DFT results

Formula; Case; Functional; Remark; Kinetic energy of the struck atom (at 2.45 fs) [eV]; Kinetic energy of the struck atom (at 4.09 fs) [eV]; Kinetic energy of the struck atom (at 5.76 fs) [eV]; Kinetic energy of the struck atom (at 8.37 fs) [eV]; Kinetic energy of the struck atom (at 12.2 fs) [eV]; Kinetic energy of the struck atom (at 18.96 fs) [eV]
InGaZnO₄ (indium gallium zinc oxide); O recoil, layered, Ga/Zn-ordered structure, axes b < a < c, bonded to 1 Ga and 3 In, 182-atom cell at 0 K, kicked about 3° off [001], 56° from pointing at a bonded neighbour, on a line that passes 1.7 Å from the O atom 4.5 Å ahead, one trajectory after a recoil of 15.7 eV; r2SCAN molecular dynamics; may be off, as a trajectory didn't conserve energy well; 14.93; 13.85; 12.54; 10.47; 8.01; 5.18